Simulation summary

The recoil ejection of GeCl from the surface of (100)-oriented Si$_{0.5}$Ge$_{0.5}$ (2×1 surface reconstruction, termination of 1 Cl/dimer atom) (kick 25° from the outward normal at a random open azimuth to the group GeCl as a whole, which has 2 Ge-Ge and 1 Ge-Si bonds to the surface and whose Ge lies 2.05 Å below the highest atom, 1.22 nm² cell at 0 K, one trajectory after a recoil of 7.157 eV) was studied in r2SCAN molecular dynamics, where its atomic-sphere magnetic moment of the GeCl group at t = 17.99 fs equals 0.00 μB, its atomic-sphere magnetic moment of the GeCl group at t = 34.51 fs equals 0.00 μB, its atomic-sphere magnetic moment of the GeCl group at t = 57.57 fs equals 0.06 μB, its atomic-sphere magnetic moment of the GeCl group at t = 85.19 fs equals 0.03 μB, its atomic-sphere magnetic moment of the GeCl group at t = 113.01 fs equals 0.00 μB and its atomic-sphere magnetic moment of the GeCl group at t = 148.78 fs equals 0.21 μB.